{"compound": "rhombohedral AlCdSSb", "space_group": "No. 160", "method": "DFT (PBEsol)", "calculated lowest direct bandgap [eV]": 0.184}
{"compound": "tetragonal CoFe4Ni11", "space_group": "No. 123", "system": "substitutional copper on the iron site (CuFe) (site 3 of 3), 12.5% Cu", "method": "DFT (r2SCAN)", "electronic DOS in a window of about ±0.4 eV centered on the Fermi energy [states/eV per atom]": 0.612, "spin polarization near the Fermi level [%]": -58.56, "total spin magnetic moment of the cell [Bohr magnetons]": 39.92, "largest local spin magnetic moment μ_spin [Bohr magnetons]": 3.123}